DFT results

Task: estimate the LDA result for wurtzite Al0.75Sc0.25N doped with 8.33% Y on the cation sites ((0001) film, in-plane biaxial strain -3%, a single quasi-random Al32Sc12Y4N48 configuration) (remark: the same calculation in r2SCAN+rVV10 missed its lab check).
Answer: square of the thickness-mode electromechanical coupling factor kt 10.1 %

Task: estimate the PBEsol result for rutile TiO2 with 1 Ti replaced by Si in a supercell of 8 formula units (coherent (110) epilayer on IrO2 substrate, SG Cm, ideal rutile crystal axes (a ≤ b)) (remark: not checked against measurements; for one orientation of the dopants).
Answer: unit-cell dimension a 4.470 Å, b lattice parameter 4.470 Å, lattice parameter c 3.154 Å, volume per f.u. 31.51 Å3 and max. cell-angle deviation from 90° 1.2 °

Task: estimate the PBEsol ΔSCF on r2SCAN geometries result for a nearest-neighbor O_N–V_N pair in AlN (charge 0, atom: N with 4 Al at 1.88 to 1.93 Å, 3.0 Å from the defect) (remark: such values missed their lab check).
Answer: N 1s XPS chemical shift relative to the defect-free host -0.01 eV

Q: What does HSE06-D3(BJ)//r2SCAN+rVV10 with a ωB97M-V cluster correction give for the etch step (*Si)GeF3 + H2O(g) → *SiH + GeF3(OH)(g) (H2O breaking the last Ge-Si back bond) on H-terminated Si(111) (one H per surface Si atom) (A_cell = 1.15 nm²) (remark: not checked against measurements)?
A: The reactant adsorption energy (negative if bound) is -0.30 eV, the net energy change from isolated reactants to isolated products is 0.54 eV, the adsorbed product complex energy with respect to the isolated reactants is 0.25 eV and the desorption energy of the gas-phase product is 0.29 eV.

Q: What does r2SCAN+SOC + Boltzmann transport with a constant mean free path give for NbRh3 (Pm-3m, No. 221) (r2SCAN-relaxed structure) (remark: the same calculation in r2SCAN missed its lab check)?
A: The initial slope dρ_H/dB of the ordinary Hall resistivity at 295 K (negative if electron-like) is 0.964 ×10⁻¹⁰ m³/C.

Q: What does RPBE give for BH3 adsorbed on bare C54-TiSi2(001) (coverage 0.64 per nm², intact) (remark: not checked against measurements; the thin slab distorts; counts from the monomer, though the vapour can be largely dimers; the surface is metastable, as it has a lower form; a bond of the surface opens)?
A: The adsorption energy E_ads (negative = exothermic) is -1.70 eV.

Task: estimate the PBEsol (partly with r2SCAN force constants) + T-matrix and Boltzmann transport result for Mg on Si's site in β-Si3N4 (P63/m) (charge -2, no free-carrier scattering, averaged over directions) (remark: the same calculation in r2SCAN missed its lab check on dopants that give free carriers; the defect's scattering is probably a little low; this method makes the pure crystal's conductivity far too high).
Answer: lattice thermal conductivity κL (300 K, 1e17 defects/cm³) 163 W/(m K), κL at 300 K with 1 × 10¹⁸ defects/cm³ 160 W/(m K), phonon thermal conductivity at 300 K and a defect density of 1 × 10¹⁹ cm⁻³ 143 W/(m K), 300 K lattice thermal conductivity at a defect density of 1E20 cm-3 85.6 W/(m K) and κph (T = 300 K, n_def = 1 × 10²¹ cm⁻³) 34.5 W/(m K)

Task: estimate the r2SCAN+rVV10//rev-vdW-DF2 result for the dissociation of Si(CH3)3(OC(CH3)(CHC(CH3)(O)))* into acac* and Si(CH3)3* on the Ru(0001) surface (acac: acetylacetonate) (remark: not checked against measurements).
Answer: ΔrE for separately adsorbed species -0.25 eV

Task: estimate the HSE06 ΔSCF on r2SCAN+rVV10 geometries result for a C atom (bonded to O and Co) of intact adsorbed CoCp(CO)2 on clean surface of InGaZnO4 in the amorphous phase (0.86 nm⁻² coverage) (remark: its lab check passed, but had no case like this; one small patch, and a learned potential made the glass; a bond of the surface opens; less sure, as electrons probably drifted into a level that the hole pulls down).
Answer: C 1s BE (vs. E_vac of the adsorbate-free surface, one-point calibration to experiment) 293.53 eV

Task: estimate the harmonic transition-state theory on RPBE//rev-vdW-DF2 result for the reaction SiBrI* → SiBr* + I* on Si-terminated TaSi2(10-12).
Answer: log10 of the forward rate constant in s⁻¹ at 200 °C 12.1, log10 of the forward rate constant in s⁻¹ at 300 °C 12.2 and log10 of the forward rate constant in s⁻¹ at 400 °C 12.2

Task: estimate the dielectric-dependent range-separated hybrid r2SCAN result for Sn on B's site beside Cl on N's site in free-standing monolayer h-BN (remark: such values missed their lab check).
Answer: (0/+) donor level above the valence band 2.43 eV, (+1/0) charge transition level relative to the vacuum level -5.42 eV, (−/0) acceptor level above the valence band 4.88 eV and (0/-1) charge transition level relative to the vacuum level -2.97 eV

Q: What does RPBE//r2SCAN+rVV10 give for the reaction HBr(g) → HBr(surface, split or whole) on initially bare HfO2(-111) (monoclinic phase) + 3.1 HBr/nm² adsorbed (1.31 nm² slab cell) (remark: not checked against measurements; a rebuilt layer, which a real surface needn't reach)?
A: The integral reaction energy at this coverage, averaged from zero coverage is -1.11 eV and the interval-averaged reaction energy (coverage from 1.5/nm² to the current coverage) is -0.97 eV.

Task: estimate the r2SCAN with semicore states result for a Ga atom (bonded to 6 O at 1.90 to 2.33 Å) in amorphous In-Ga mixed oxide with a molar In-to-Ga ratio of 1:2 (undefected host, quenched structure no. 2) (remark: such values missed their lab check; a learned potential made the glass).
Answer: C_Q(⁷¹Ga) 32.7 MHz

Task: estimate the r2SCAN+rVV10 result for Lu-substituted Al0.67Sc0.33N in the rocksalt structure (Lu cation-site fraction 4.17%) (no applied stress, one SQS realization with cell contents Al30Sc16Lu2N48) (remark: this method missed its lab check).
Answer: ΔE vs. wurtzite (B4) 112.5 meV per formula unit

Q: What does r2SCAN+rVV10 give for the reaction O-SiH2(NHtBu)* + H → O-SiH2* + tBuNH2 (ligand's removal by a hydrogen atom; following O-H* + SiH2(NHtBu)2 → O-SiH2(NHtBu)* + tBuNH2; the grafted Si is bonded to one O of the surface) on α-cristobalite SiO2(101) with 4.9 single silanols per nm² (1.63 nm² cell)?
A: The ΔE_ZPE of adsorption, prior to reaction is 0.03 eV and the zero-point vibrational energy (ZPVE) correction to the reaction energy between separated reactants and separated products is 0.17 eV.

Q: What does r2SCAN give for an O atom (bonded to 1 Ga and 3 Zn; 3.52 Å from the defect) at an O vacancy holding one H (charge +1; as H on metal; the missing O was bonded to 1 Ga and 2 Zn; nearest metals Ga at 1.9 Å, Zn at 2.0 Å, Zn at 2.6 Å, Zn at 2.8 Å and Zn at 2.9 Å) in amorphous Ga-Zn mixed oxide with a molar Ga-to-Zn ratio of 1:5 (remark: such values missed their lab check; a learned potential made the glass; includes a lasting rearrangement of the glass)?
A: The ¹⁷O quadrupolar coupling constant C_Q is -3.19 MHz and the EFG asymmetry parameter η is 0.78.